| crystal | case | functional | remark | ¹¹⁵In NQCC (C_Q) [MHz] |
|---|---|---|---|---|
| low-density amorphous InGaZnO4 (5.53 g/cm³) | In atom (bonded to 6 O at 2.04 to 2.48 Å), defect-free, melt-quenched sample 5 | LAK on r2SCAN geometries | such values missed their lab check, which had only other elements; a learned potential made the glass | 199 |